RPBE run on Al2Sc (Fd-3m), Al on Sc's site paired with one Sc vacancy (remark: the same calculation in r2SCAN missed its lab check on diffusion in compounds) finished: effective formation energy (stoichiometric crystal at 300 °C) = 3.28 eV
r2SCAN run on the Al vacancy on Al-terminated D023 Al3Zr(001), ideal cut, lowest-energy termination (remark: not checked against measurements; this ideal face wouldn't be stable in equilibrium) finished: effective formation energy (against the bulk, stoichiometric crystal at 300 °C) = 0.32 eV
RPBE run on Hf2Si (I4/mcm), Hf vacancy (remark: the same calculation in r2SCAN missed its lab check on diffusion in compounds) finished: effective formation energy (stoichiometric crystal at 300 °C) = 3.63 eV
RPBE run on Cu vacancy on Al-terminated θ-CuAl2(001), ideal bulk truncation, energetically most favorable termination (remark: not checked against measurements; its lowest form is Al vacancy plus Al on Cu's site) finished: effective formation energy (against the bulk, stoichiometric crystal at 300 °C) = 0.74 eV
RPBE run on Lu atom adsorbed on Lu-terminated C15-Al2Lu(100), ideal bulk truncation, energetically most favorable termination (remark: not checked against measurements; its lowest form is Lu on Al's site plus Al adatom; this ideal face wouldn't be stable in equilibrium) finished: effective formation energy (against the bulk, stoichiometric crystal at 300 °C) = 0.44 eV
r2SCAN run on Ni2Si (Pnma), Ni vacancy (remark: this method missed its lab check on diffusion in compounds) finished: effective formation energy (stoichiometric crystal at 300 °C) = 0.87 eV
RPBE run on La atom adsorbed on La-terminated C15-Al2La(331), ideal bulk truncation, energetically most favorable termination (remark: not checked against measurements; its lowest form is La on Al's site plus Al adatom; uses lower magnetic states in which it wasn't relaxed; this ideal face wouldn't be stable in equilibrium) finished: effective formation energy (against the bulk, stoichiometric crystal at 300 °C) = 0.13 eV
r2SCAN run on Rh vacancy on Si-terminated B20 RhSi(111), ideal bulk truncation, energetically most favorable termination (remark: not checked against measurements; this ideal face wouldn't be stable in equilibrium) finished: effective formation energy (against the bulk, stoichiometric crystal at 300 °C) = 1.73 eV
RPBE run on vacant Ni site on the Al/Ni-terminated (110) facet of NiAl (structure type CsCl), ideal truncation of the bulk crystal (remark: not checked against measurements) finished: effective formation energy (against the bulk, stoichiometric crystal at 300 °C) = 0.71 eV
r2SCAN run on vacant Si site on the Ir/Si-terminated (010) facet of IrSi (structure type MnP), ideal truncation of the bulk crystal (remark: not checked against measurements; the perfect crystal would probably distort at 0 K; this ideal face wouldn't be stable in equilibrium; the crystal distorts easily, so it may depend on the cell; may not be converged with the cell's size) finished: effective formation energy (against the bulk, stoichiometric crystal at 300 °C) = 0.52 eV
PBEsol run on the Si vacancy on Rh-terminated Pnma Rh2Si(100), ideal cut, lowest-energy termination (remark: not checked against measurements) finished: effective formation energy (against the bulk, stoichiometric crystal at 300 °C) = 0.77 eV
r2SCAN run on adsorbed Rh atom on Al-terminated RhAl(111) (CsCl type), ideal bulk truncation, energetically most favorable termination (remark: not checked against measurements; this ideal face wouldn't be stable in equilibrium) finished: effective formation energy (against the bulk, stoichiometric crystal at 300 °C) = 0.28 eV
r2SCAN run on adsorbed atomic Cu on Al/Cu-terminated CuAl(001) (C2/m phase), ideally cleaved surface, lowest-energy termination, cell angle β = 125° (remark: not checked against measurements) finished: effective formation energy (against the bulk, stoichiometric crystal at 300 °C) = 0.94 eV
PBEsol run on Al adatom on the Al/Lu-terminated L1_2 Al3Lu(111) surface, ideal truncation of the bulk crystal (remark: not checked against measurements; this ideal face wouldn't be stable in equilibrium) finished: effective formation energy (against the bulk, stoichiometric crystal at 300 °C) = 0.05 eV
PBEsol run on the Mo vacancy on Si-terminated A15 Mo3Si(110), ideal cut, lowest-energy termination (remark: not checked against measurements) finished: effective formation energy (against the bulk, stoichiometric crystal at 300 °C) = 1.75 eV
RPBE run on the Mo vacancy on Al-terminated A15 Mo3Al(210), ideal cut, lowest-energy termination (remark: not checked against measurements; this ideal face wouldn't be stable in equilibrium) finished: effective formation energy (against the bulk, stoichiometric crystal at 300 °C) = -0.12 eV
r2SCAN run on RuAl (Pm-3m), Ru on Al's site paired with one Al vacancy (remark: this method missed its lab check on diffusion in compounds; its lowest form is Ru vacancy plus 2 × Ru on Al's site; uses lower magnetic states in which it wasn't relaxed) finished: effective formation energy (stoichiometric crystal at 300 °C) = 3.10 eV
PBEsol run on the Ca vacancy on Ca-terminated CrB-type CaSi(010), ideal cut, lowest-energy termination (remark: not checked against measurements) finished: effective formation energy (against the bulk, stoichiometric crystal at 300 °C) = 0.97 eV
PBEsol run on Al3V (I4/mmm), V on Al's site paired with one Al vacancy, tetragonal D0_22-ordered, space group I4/mmm (No. 139) (remark: the same calculation in r2SCAN missed its lab check on diffusion in compounds; uses lower magnetic states in which it wasn't relaxed) finished: effective formation energy (stoichiometric crystal at 300 °C) = 2.81 eV
PBEsol run on Al2Y (Fd-3m), Y vacancy (remark: the same calculation in r2SCAN missed its lab check on diffusion in compounds) finished: effective formation energy (stoichiometric crystal at 300 °C) = 1.90 eV
r2SCAN run on PdAl (P213), Al on Pd's site paired with one Pd vacancy (remark: this method missed its lab check on diffusion in compounds) finished: effective formation energy (stoichiometric crystal at 300 °C) = 3.13 eV
PBEsol run on the Al adatom on Al/Ru-terminated Os2Al3-type Ru2Al3(103), ideal cut, lowest-energy termination (remark: not checked against measurements; uses lower magnetic states in which it wasn't relaxed) finished: effective formation energy (against the bulk, stoichiometric crystal at 300 °C) = 0.32 eV
RPBE run on AuAl2 (Fm-3m), Al vacancy (remark: the same calculation in r2SCAN missed its lab check on diffusion in compounds) finished: effective formation energy (stoichiometric crystal at 300 °C) = 1.20 eV
r2SCAN run on Al5Mo (R-3c), Mo on Al's site paired with one Al vacancy (remark: this method missed its lab check on diffusion in compounds) finished: effective formation energy (stoichiometric crystal at 300 °C) = 3.26 eV